First-principles data

SrMg3Hf2Zr2Sb8 (C2/m) | HSE06 hybrid DFT (remark: doubtful: it includes the strain energy of another functional's geometry) | mixing energy relative to Mg2HfZrSb4 and Sr2HfZrSb4 in the P2/m structure: 29.13 meV atom⁻¹
AsSeCl, neutral Cl-site vacancy (V_Cl) in a sheet, 36-atom supercell | DFT (PBEsol) | vertical distance between the top and bottom atoms: 3.255 Å | mean outward displacement of first-shell atoms from the defect site: -0.101 Å | largest host-atom relaxation distance: 0.230 Å
ordered Li2Mg0.5Cd0.5CoN2 (Pm) | r2SCAN meta-GGA (remark: not the ground state) | E_form: -0.23 eV atom⁻¹
ordered Ta1.5Nb0.5O5 (Pm) | HSE06 hybrid DFT | calculated energy band gap: 4.27 eV
Rb2ThAg2Se4 (C2/m), Sb substituting for Se (Sb_Se) (4-fold site), doped with 12.5% antimony | r2SCAN meta-GGA (remark: doubtful) | calculated widest band gap in the vicinity of the Fermi level: 0.915 eV
ZnCd5S2SeTe3 (Cm) | Stillinger-Weber (force field) | S-wave velocity of the polycrystalline material: 2.185 km/s | Debye characteristic temperature from elastic data: 236.8 K
NiAsO4 (I4_1md) | MACE-MPA-0 (machine-learned potential) | lowest optical phonon frequency at Γ (imaginary shown as negative): 114.5 cm-1
Li3BaNb4O12 (Im-3), neutral O interstitial, 40-atom cell | DFT (PBEsol) | electronic DOS in a window of about ±0.4 eV centered on the Fermi energy: 0.001 states/eV per atom